Computed values

Task: estimate the PBEsol result for an Al atom occupying a Ge lattice site in pyrochlore Lu2Ge2O7 (substituted fraction x = 1/8).
Answer: substitution energy E_sub -1.30 eV

Q: What does r²SCAN+rVV10+SOC give for In substituting for Si in SrPd2GaSi [P4/nmm] (1 in 8) (remark: doubtful: it includes the strain energy of another functional's geometry)?
A: The substitution energy E_sub is 0.11 eV.

Task: estimate the SevenNet-l3i5 (machine-learned potential) result for the (11-20) surface plane of Sc2 Zn2 Zr3 [R3m] (4.8 Å thick film).
Answer: surface energy per unit area 0.80 J/m^2

Task: estimate the rVV10 result for an ultrathin sheet of Nb1 Pt1 S2 Se2 [Pm] (thickness of 2 layers) (remark: doubtful).
Answer: work function Φ 5.27 eV

Task: estimate the HSE06 result for a neutral H interstitial in Cu2Si [P-62m] (27-atom cell, Cu-rich) (remark: doubtful: it includes the strain energy of another functional's geometry).
Answer: E_form 1.58 eV

Q: What does r²SCAN+rVV10 give for a neutral Zn vacancy defect in Fe1 Zn1 Zr6 [C2/m] (32 atoms per supercell)?
A: The DOS near EF (about ±0.4 eV) is 1.031 states/eV per atom, the spin polarization around the Fermi energy is -3.97 %, the net spin magnetic moment per cell is 3.3 μB and the largest local spin magnetic moment μ_spin is 1.937 μB.

Q: What does HSEsol give for a neutral Mo interstitial in Ta3MoS7Se [R3m] (36-atom cell) (remark: doubtful: the cells may differ in a second way, such as a distortion that only some of them made, so their differences needn't come from the stated change)?
A: The DOS near EF (about ±0.4 eV) is 0.451 states/eV per atom.

Q: What does PBEsol give for Ga3 La2 Pd1 Pt4 [C222]?
A: The DOS near EF (about ±0.4 eV) is 0.485 states/eV per atom.

Q: What does r²SCAN give for C14 CeOs2 [P63/mmc]?
A: The V/N is 18.2 Å3/atom.

Task: estimate the HISS result for a sheet of MnSbTe [P3m1] (3 layers) (remark: doubtful: this k-mesh is coarse for a metal).
Answer: work function Φ 5.46 eV

Q: What does vdW-DF-cx give for the (110) surface plane of Al1 Cu1 Ir1 Ti1 [F-43m] (4.3 Å thick film)?
A: The work function Φ is 4.02 eV.

Q: What does optB88-vdW give for a neutral Pd vacancy defect in Au1 Pd1 Ti6 [Pm-3] (32-atom supercell, referenced to the pure elements) (remark: doubtful: it includes the strain energy of another functional's geometry)?
A: The E_form is 4.04 eV.

Q: What does r²SCAN give for Mg1 Mo1 O6 Te1 [P21212] (remark: doubtful: it includes the strain energy of another functional's geometry)?
A: The formation energy from the elements is -2.06 eV per atom.

Task: estimate the HSE06 result for Rb4ZrTiSb4 [I222].
Answer: volumetric mass density 3.777 g/cm³, mean nearest-neighbour (NN) spacing 3.128 Å, lattice constant a 7.145 Å, lattice parameter b 7.953 Å, c 14.98 Å and average distance between Ti and its 4 nearest neighbours 2.693 Å

Q: What does HSE06 give for Ag1 Au1 In2 Mg2 Te6 [P1]?
A: The average distance between Au and its 4 nearest neighbours is 2.764 Å.

Q: What does r²SCAN give for La4 Ru1 Sn1 [C2/c] (remark: doubtful: the cell's symmetry or starting geometry may have kept it from a lower structure)?
A: The DOS near EF (about ±0.4 eV) is 0.909 states/eV per atom.

Task: estimate the LDA result for Hf substituting for Ta (site 1 of 2) in 6R-TaS2 [R3m] (1 in 8) (remark: doubtful: it includes the strain energy of another functional's geometry).
Answer: substitution energy E_sub -1.18 eV

Q: What does r²SCAN give for the (110) surface plane of Ge1 Si5 W3 [I4mm] (4.6 Å thick film)?
A: The computed E_gap is 0.00 eV.

Q: What does PBEsol give for CsHg2TlTe3Se [P1]?
A: The optical absorption threshold at 10 per micron is 1.509 eV, the power reflection coefficient at 589 nm is 34.44 %, the refractive index n (λ = 589 nm) is 3.439, the extinction coefficient k at 589 nm is 1.130, the refractive index n (λ = 193 nm) is 1.341 and the extinction coefficient k at 193 nm is 1.684.

Q: What does HSE06 give for a neutral Ag vacancy defect in Ag1 Mg6 Rh1 [I4/mmm] (72-atom supercell, referenced to the pure elements) (remark: doubtful: it includes the strain energy of another functional's geometry)?
A: The E_form is 0.30 eV.

Task: estimate the r²SCAN+rVV10 result for the (0001) surface plane of Ba3 Mn1 N3 [P63/m] (13.6 Å thick film).
Answer: computed E_gap 0.00 eV

Q: What does PET-OMAD-S (machine-learned potential) give for TaTiV3W [R3m]?
A: The energy of mixing ΔE_mix (reference states: Ta2V3W and Ti2V3W, both in space group R-3m) is 1.101 meV atom⁻¹.

Q: What does PBEsol give for a Mn atom occupying a Mg lattice site (4-fold site) in majindeite (Mg2Mo3O8) (substituted fraction x = 1/4) (remark: doubtful: the cells may differ in a second way, such as a distortion that only some of them made, so their differences needn't come from the stated change)?
A: The substitution energy E_sub is 2.29 eV.

Task: estimate the PBEsol result for a Pd atom occupying a Cu lattice site (site 4 of 6) in Cu15 In4 [P4/mmm] (3.33% Pd doping).
Answer: DOS near EF (about ±0.4 eV) 0.316 states/eV per atom